DFT results

We ran r2SCAN+rVV10+SOC on cadmium replacing zinc (site 2 of 2) in Zn₃Sn₂O₇ (Cmc2₁) (1/12 substitution) (remark: doubtful: it includes the strain energy of another functional's geometry) and found that its ΔE_sub is 0.82 eV.
We ran optB88-vdW on selenium replacing tellurium in TeO₂ (C2/c) (1/8 substitution) (remark: doubtful: it includes the strain energy of another functional's geometry) and found that its ΔE_sub is 1.36 eV.